DFT results

In2SMoO8 (space group Cmmm) was studied in DFT (PBEsol), where its bulk modulus B equals 160 GPa.

ZnAlSbS (space group R3m) was studied in PET-OMAD-S (machine-learned potential), where its bulk modulus B equals 55 GPa.

Within DFT (PBEsol), LiAgAl2Se3Te (space group P1) is found to have a bulk modulus B of 45 GPa.

TaNi6In (space group P-6m2, no. 187) was studied in PET-OMat-S (machine-learned potential), where its bulk modulus B equals 188 GPa.

MoNb2N3 (space group P6_3/mmc, no. 194) was studied in MACE-MPA-0 (machine-learned potential), where its bulk modulus B equals 323 GPa.

ordered In0.75Ga0.25S (space group Pm, no. 6) was studied in PET-OMAD-S (machine-learned potential), where its bulk modulus B equals 30 GPa.

Sc5AlN6 (space group Pmmm) was studied in PET-OMAD-S (machine-learned potential), where its bulk modulus B equals 205 GPa.

Within PET-OMat-S (machine-learned potential), LiCaP (space group P-6m2) is found to have a bulk modulus B of 46 GPa.